Simulation summary

| formula | system | method | computed smallest direct gap [eV] |
|---|---|---|---|
| Bi2SeTe2 | free-standing 2D crystal | HSEsol | 1.770 |
| MoSeTe | sheet, two layers, parallel, Te over Mo | HSE06@PBE | 1.326 |
| molybdenum diselenide (MoSe2) | free-standing 2D crystal, two layers, turned 180°, Se over Se | PBEsol | 1.517 |
| BiSbSe2Te | sheet, two layers, parallel, Se over Bi | HSE06 | 1.209 |